DFT results

Nb$_6$SiC$_3$ (P2$_1$/m) was studied in r²SCAN, where its average interband ε$_2$ from 800 to 2500 nm equals 45.0, its mean absorption cross section per unit volume of a small sphere in water at wavelengths from 700 to 1350 nm equals 4.3 μm² per μm³ and its mean absorption cross section per unit volume of a small sphere in water at wavelengths from 400 to 700 nm equals 12.9 μm² per μm³. Within r²SCAN, Au$_2$InGa (Pmmn) is found to have an average interband ε$_2$ from 800 to 2500 nm of 32.5, a mean absorption cross section per unit volume of a small sphere in water at wavelengths from 700 to 1350 nm of 3.5 μm² per μm³ and a mean absorption cross section per unit volume of a small sphere in water at wavelengths from 400 to 700 nm of 9.5 μm² per μm³. La$_4$Te$_3$S (R-3m) was studied in r2SCAN+rVV10, where its average interband ε$_2$ from 800 to 2500 nm equals 20.0, its mean absorption cross section per unit volume of a small sphere in water at wavelengths from 700 to 1350 nm equals 21.5 μm² per μm³ and its mean absorption cross section per unit volume of a small sphere in water at wavelengths from 400 to 700 nm equals 20.4 μm² per μm³. Within r²SCAN, Co$_7$Pt$_3$ (C2/m) is found to have an average interband ε$_2$ from 800 to 2500 nm of 51.2, a mean absorption cross section per unit volume of a small sphere in water at wavelengths from 700 to 1350 nm of 3.5 μm² per μm³ and a mean absorption cross section per unit volume of a small sphere in water at wavelengths from 400 to 700 nm of 12.9 μm² per μm³. Within r²SCAN, FeCo$_7$ (Im-3m) is found to have an average interband ε$_2$ from 800 to 2500 nm of 17.8, a mean absorption cross section per unit volume of a small sphere in water at wavelengths from 700 to 1350 nm of 4.2 μm² per μm³ and a mean absorption cross section per unit volume of a small sphere in water at wavelengths from 400 to 700 nm of 15.8 μm² per μm³. Zr$_2$Te$_3$ (C2/m) was studied in r²SCAN, where its average interband ε$_2$ from 800 to 2500 nm equals 17.2, its mean absorption cross section per unit volume of a small sphere in water at wavelengths from 700 to 1350 nm equals 11.4 μm² per μm³ and its mean absorption cross section per unit volume of a small sphere in water at wavelengths from 400 to 700 nm equals 15.4 μm² per μm³. Within r²SCAN, YRh$_6$P$_4$ (P-6) is found to have an average interband ε$_2$ from 800 to 2500 nm of 25.8, a mean absorption cross section per unit volume of a small sphere in water at wavelengths from 700 to 1350 nm of 4.3 μm² per μm³ and a mean absorption cross section per unit volume of a small sphere in water at wavelengths from 400 to 700 nm of 11.5 μm² per μm³. ScAlGe (Cmcm) was studied in r²SCAN, where its average interband ε$_2$ from 800 to 2500 nm equals 26.4, its mean absorption cross section per unit volume of a small sphere in water at wavelengths from 700 to 1350 nm equals 4.2 μm² per μm³ and its mean absorption cross section per unit volume of a small sphere in water at wavelengths from 400 to 700 nm equals 12.0 μm² per μm³. Y$_3$Ni$_4$Ga$_4$ (Immm) was studied in r²SCAN, where its average interband ε$_2$ from 800 to 2500 nm equals 41.4, its mean absorption cross section per unit volume of a small sphere in water at wavelengths from 700 to 1350 nm equals 5.5 μm² per μm³ and its mean absorption cross section per unit volume of a small sphere in water at wavelengths from 400 to 700 nm equals 19.6 μm² per μm³. Within r²SCAN, V$_6$GeC$_3$ (P2$_1$/m) is found to have an average interband ε$_2$ from 800 to 2500 nm of 43.2, a mean absorption cross section per unit volume of a small sphere in water at wavelengths from 700 to 1350 nm of 4.5 μm² per μm³ and a mean absorption cross section per unit volume of a small sphere in water at wavelengths from 400 to 700 nm of 14.4 μm² per μm³. Hf$_3$AlC (Cmcm) was studied in r²SCAN, where its average interband ε$_2$ from 800 to 2500 nm equals 16.0, its mean absorption cross section per unit volume of a small sphere in water at wavelengths from 700 to 1350 nm equals 7.0 μm² per μm³ and its mean absorption cross section per unit volume of a small sphere in water at wavelengths from 400 to 700 nm equals 15.9 μm² per μm³. Within r²SCAN, Sc$_7$Ni$_2$Te$_2$ (Imm2) is found to have an average interband ε$_2$ from 800 to 2500 nm of 26.7, a mean absorption cross section per unit volume of a small sphere in water at wavelengths from 700 to 1350 nm of 7.0 μm² per μm³ and a mean absorption cross section per unit volume of a small sphere in water at wavelengths from 400 to 700 nm of 16.7 μm² per μm³. MnFeB$_2$ (Amm2) was studied in r²SCAN, where its average interband ε$_2$ from 800 to 2500 nm equals 24.4, its mean absorption cross section per unit volume of a small sphere in water at wavelengths from 700 to 1350 nm equals 5.3 μm² per μm³ and its mean absorption cross section per unit volume of a small sphere in water at wavelengths from 400 to 700 nm equals 15.1 μm² per μm³. Within r2SCAN+rVV10, Cu$_3$SbTe$_4$ (C2/m) is found to have an average interband ε$_2$ from 800 to 2500 nm of 42.7, a mean absorption cross section per unit volume of a small sphere in water at wavelengths from 700 to 1350 nm of 4.0 μm² per μm³ and a mean absorption cross section per unit volume of a small sphere in water at wavelengths from 400 to 700 nm of 15.6 μm² per μm³. Within r2SCAN+rVV10, La$_5$In$_2$Te$_2$ (Cmce) is found to have an average interband ε$_2$ from 800 to 2500 nm of 24.6, a mean absorption cross section per unit volume of a small sphere in water at wavelengths from 700 to 1350 nm of 7.1 μm² per μm³ and a mean absorption cross section per unit volume of a small sphere in water at wavelengths from 400 to 700 nm of 22.3 μm² per μm³. mu-phase Ta$_7$Fe$_6$ was studied in r²SCAN, where its average interband ε$_2$ from 800 to 2500 nm equals 61.2, its mean absorption cross section per unit volume of a small sphere in water at wavelengths from 700 to 1350 nm equals 3.64 μm² per μm³ and its mean absorption cross section per unit volume of a small sphere in water at wavelengths from 400 to 700 nm equals 11.5 μm² per μm³. Within r²SCAN, HfCu$_6$Al$_6$ (Immm) is found to have an average interband ε$_2$ from 800 to 2500 nm of 35.1, a mean absorption cross section per unit volume of a small sphere in water at wavelengths from 700 to 1350 nm of 4.9 μm² per μm³ and a mean absorption cross section per unit volume of a small sphere in water at wavelengths from 400 to 700 nm of 13.7 μm² per μm³. Within r²SCAN, 1T-titanium diselenide is found to have an average interband ε$_2$ from 800 to 2500 nm of 16.1, a mean absorption cross section per unit volume of a small sphere in water at wavelengths from 700 to 1350 nm of 4.2 μm² per μm³ and a mean absorption cross section per unit volume of a small sphere in water at wavelengths from 400 to 700 nm of 15.7 μm² per μm³. Sc$_4$GeS$_2$ (Cmcm) was studied in r²SCAN, where its average interband ε$_2$ from 800 to 2500 nm equals 25.5, its mean absorption cross section per unit volume of a small sphere in water at wavelengths from 700 to 1350 nm equals 9.1 μm² per μm³ and its mean absorption cross section per unit volume of a small sphere in water at wavelengths from 400 to 700 nm equals 18.6 μm² per μm³. Within r2SCAN+rVV10, Au$_4$InSb$_3$ (P-6m2) is found to have an average interband ε$_2$ from 800 to 2500 nm of 59.4, a mean absorption cross section per unit volume of a small sphere in water at wavelengths from 700 to 1350 nm of 2.87 μm² per μm³ and a mean absorption cross section per unit volume of a small sphere in water at wavelengths from 400 to 700 nm of 14.8 μm² per μm³. Zr$_3$Fe$_4$Si$_4$ (Immm) was studied in r²SCAN, where its average interband ε$_2$ from 800 to 2500 nm equals 35.5, its mean absorption cross section per unit volume of a small sphere in water at wavelengths from 700 to 1350 nm equals 4.861 μm² per μm³ and its mean absorption cross section per unit volume of a small sphere in water at wavelengths from 400 to 700 nm equals 13.9 μm² per μm³. Within r²SCAN, ScTa5C5 (C2/m) is found to have an average interband ε$_2$ from 800 to 2500 nm of 29.2, a mean absorption cross section per unit volume of a small sphere in water at wavelengths from 700 to 1350 nm of 5.92 μm² per μm³ and a mean absorption cross section per unit volume of a small sphere in water at wavelengths from 400 to 700 nm of 12.7 μm² per μm³. TiTeS (P3m1) was studied in r2SCAN+rVV10, where its average interband ε$_2$ from 800 to 2500 nm equals 23.0, its mean absorption cross section per unit volume of a small sphere in water at wavelengths from 700 to 1350 nm equals 5.2 μm² per μm³ and its mean absorption cross section per unit volume of a small sphere in water at wavelengths from 400 to 700 nm equals 16.9 μm² per μm³. Within r2SCAN+rVV10, Ti5O2 (C2/m) is found to have an average interband ε$_2$ from 800 to 2500 nm of 31.3, a mean absorption cross section per unit volume of a small sphere in water at wavelengths from 700 to 1350 nm of 4.4 μm² per μm³ and a mean absorption cross section per unit volume of a small sphere in water at wavelengths from 400 to 700 nm of 14.3 μm² per μm³.